Computed values

clean W(110), reaction Hf(OiPr)4 → Hf(OiPr)3* + OiPr* (Hf(OiPr)4 = tetraisopropoxohafnium) at a full inhibitor layer of acetylacetone (enol) (bound by Hacac → C5H7O2* + ½ H2; 2.7 per nm²), 1.48 nm² cell, gas at 10 Pa by transition-state theory on r²SCAN+rVV10 (remark: not checked against measurements; an unconfirmed saddle; with estimated vibrations) => log10 of the attempt frequency for reaction from the adsorbed state in s⁻¹ at 250 °C 10.3, log10[k(250 °C)/s⁻¹] for the adsorbed precursor state reacting -16.3
clean Ru(0001), reaction Hf(NEtMe)4 → Hf(NEtMe)3* + NEtMe* (Hf(NEtMe)4 = tetrakis(ethylmethylamido)hafnium) at a full inhibitor layer of butylphosphonic acid (bound by BuPO3H2 → PC4H10O3* + ½ H2; 5.7 per nm²), less one molecule per cell,, 1.57 nm² cell, gas at 10 Pa by transition-state theory on r²SCAN+rVV10 (remark: not checked against measurements; a surface atom is drawn up, over an unknown barrier; from a constrained structure, not a true saddle; the reference layer relaxed to a lower form; with estimated vibrations) => log10 of the attempt frequency for reaction from the adsorbed state in s⁻¹ at 250 °C 9.7, log10[k(250 °C)/s⁻¹] for the adsorbed precursor state reacting -53.9